Computed values

HSE06 predicts that Ni2Ru2Mo in I4mm has an elastic stiffness c33 of 357.1 GPa, an elastic stiffness c44 of 180.8 GPa, a Hill-averaged Poisson ratio of 0.318, a speed of sound (longitudinal, polycrystalline) of 6.306 km/s, a polycrystalline shear wave velocity of 3.260 km/s and a Debye temperature from elastic constants of 467.6 K.